Simulation summary

compound	space group	theory	remark	ΔEf [eV/atom]
BaAu₂SiS₃Se	P1	HSE06 hybrid DFT	doubtful: it includes the strain energy of another functional's geometry	-0.9